| Crystal | Symmetry | Case | measured | Functional | Theoretical bandgap [eV] |
|---|---|---|---|---|---|
| 1T-SnS2 | - | - | band gap 2.22 eV (single crystal, n-type, grown by chlorine vapor transport) | LDA | 1.04 |
| intermetallic PbBi | - | (010) thin film, thickness t ≈ 13 Å (ordered-cell indices) | - | PBE+D3(BJ) | 0.00 |
| BSb | F-43m | - | - | TASK | 1.10 |
| In3GaSe3S | Cm | sheet, 1 layer | - | r2SCAN+D4 | 1.92 |
| anatase HfO2 (001) | - | 10.5 Å thin film | bulk HfO2 (phase not stated): band gap 5.68 eV | GGA-PBE | 3.63 |
| scandium indium aluminum nitride ScInAlN3 | P3m1 | (11-20) surface, 9.4 Å thin film | - | LDA | 0.36 |
| InAl3Ga2N6 | Cm | - | - | GGA-PBEsol | 2.06 |
| epsilon-Ti2N (001) | - | 9.1 Å thin film | - | GGA-PBEsol | 0.00 |
| lithium gold sulfide Li3AuS2 | Ibam | (010) surface, 11.2 Å thin film | - | GGA-PBEsol | 2.06 |
| titanium carbide TiC | - | (001) thin film, ~11 Å thick, outermost Ti replaced by V | - | vdW-DF2 | 0.00 |
| MgZnSe2 | - | (11-20) film, about 10 Å thick, with O for the outermost Se | - | GGA-PBEsol | 1.72 |
| VScAs2Br2 | Pm | - | - | PBE+D3(BJ) | 0.59 |